Calculated properties

PBEsol gives BeCd3S2Te2 (R3m) (remark: doubtful: the gap is so narrow that the bands may be crossed or inverted) a theoretical band gap of 0.09 eV.
r2SCAN gives TaW₃Al₁₂ (Immm, no. 71) a formation enthalpy of -0.20 eV atom⁻¹.
optB88-vdW predicts that V_I⁰ (1-fold site) in MnI₄ (P-1, no. 2) (30-atom cell) has a theoretical energy gap between occupied and unoccupied states of 0.016 eV.
r2SCAN predicts that Hf₃ZrS₅Te₃ (P3m1, no. 156) has a DOS within ~0.4 eV of EF of 0.199 states/eV per atom.
r2SCAN+D3(BJ)-ATM predicts that Ag₂HgSiSe₂Te₂ (C2, no. 5) has a theoretical widest band gap in the vicinity of the Fermi level of 0.530 eV and a theoretical energy gap between occupied and unoccupied states of 0.530 eV.
PBEsol predicts that V_In⁰ (next to 2 N) in In₃NPAs (Cm, no. 8) (36-atom cell) has a maximum host-atom displacement of 1.073 Å.
HISS predicts that Zn_Mg in magnesium fluorotitanate (Fm-3m, no. 225) (1 in 4) has a theoretical widest band gap in the vicinity of the Fermi level of 7.470 eV and a theoretical energy gap between occupied and unoccupied states of 7.470 eV.
r2SCAN gives Ti₄Sb₄TeSe₃ (C2, no. 5) an average distance d_avg from Te to the 4 nearest atoms of 2.868 Å and an average distance d_avg from Se to the 4 nearest atoms of 2.795 Å.
TM predicts that an ultrathin sheet of SbSe (C2/m, no. 12) (2 layers) has a DOS within ~0.2 eV of EF of 0.054 states/eV per atom.
r2SCAN predicts that the (110) surface of FeNi5 (P4/mmm) (6.9 Å film) has a magnetic moment per atom of 1.15 μB per atom.
r2SCAN+D3(BJ) gives TiSe2O6 (R3) a theoretical widest band gap in the vicinity of the Fermi level of 2.739 eV and a theoretical energy gap between occupied and unoccupied states of 2.739 eV.
r2SCAN gives S_P in BaIr₈P₄ (P-1, no. 2) (1 in 8) a unit-cell edge length a of 3.959 Å, a b lattice parameter of 7.586 Å, a c-axis lattice parameter of 7.634 Å, an average of the 5 shortest interatomic distances from the doping site of 2.346 Å and a ΔV_atom/V_atom of 0.025 %.